Computed values

1. SrRbSb (space group P4/nmm, No. 129): HSE06 unit-cell parameter a 5.674 Å, c-axis length 8.606 Å, ρ 3.534 g/cc, mean distance to the closest neighbouring atom 3.437 Å, closest atom–atom distance 3.323 Å
2. MoHf₄C₅ (space group R3̄m, No. 166): r²SCAN unit-cell parameter a 3.237 Å, c-axis length 39.65 Å
3. RbNbCl6 (space group R-3m), Se substituting for Cl, 1 in 24: PBEsol unit-cell parameter a 9.599 Å, c-axis length 8.634 Å, mean nearest-neighbor distance d_NN of the dopant site 2.428 Å, volume change per atom 0.148 %
4. Ca2SnO4 (space group Pbam), In substituting for Ca, 1 in 8: r²SCAN unit-cell parameter a 5.746 Å, lattice constant b 9.757 Å, c-axis length 3.268 Å, ⟨d_NN⟩ (dopant site, 7-fold coordination) 2.421 Å, volume change per atom 0.503 %
5. Cr (space group Pm-3n), Mg substituting for Cr (12-fold site), 3.12% Mg: r²SCAN unit-cell parameter a 4.528 Å, ⟨d_NN⟩ (dopant site, 12-fold coordination) 2.592 Å, volume change per atom 1.270 %
6. Ru₆NbTa₂Ti₃ (space group Fmm2, No. 42), vanadium atom occupying a Ti lattice site (site 3 of 3), 1 in 6: r²SCAN unit-cell parameter a 6.206 Å, lattice constant b 6.208 Å, c-axis length 18.76 Å, ⟨d_NN⟩ (dopant site, 8-fold coordination) 2.727 Å, volume change per atom -0.205 %
7. AlInSe₂ (space group Cc, No. 9), Bi atom occupying a Se lattice site (site 2 of 2), 1 in 16: PBEsol unit-cell parameter a 9.843 Å, lattice constant b 8.382 Å, c-axis length 6.510 Å, ⟨d_NN⟩ (dopant site, 2-fold coordination) 2.699 Å, volume change per atom -0.282 %
8. ZrHf₅C₃N₃ (space group P3m1, No. 156): r²SCAN unit-cell parameter a 3.252 Å, c-axis length 15.93 Å
9. Ag₃Sc₂ (space group I4/mmm, No. 139), Cu atom occupying an Ag lattice site (next to 9 Ag and 5 Sc), 1 in 15: r²SCAN unit-cell parameter a 3.487 Å, c-axis length 15.57 Å, ⟨d_NN⟩ (dopant site, 14-fold coordination) 3.048 Å, volume change per atom -1.129 %
10. Bi₂AgNi (space group P3̄m1, No. 164): r²SCAN unit-cell parameter a 4.299 Å, c-axis length 5.642 Å, ρ 10.75 g/cc, mean distance to the closest neighbouring atom 2.757 Å, closest atom–atom distance 2.736 Å
11. Sn₂AgLa₅ (space group I4/mmm, No. 139), Zn atom occupying an Ag lattice site, 1 in 4: r²SCAN unit-cell parameter a 7.279 Å, c-axis length 9.233 Å, ⟨d_NN⟩ (dopant site, 12-fold coordination) 3.504 Å, volume change per atom -0.163 %
12. Al₉NiRu₂Ti₄ (space group P4mm, No. 99): r²SCAN unit-cell parameter a 3.902 Å, c-axis length 15.49 Å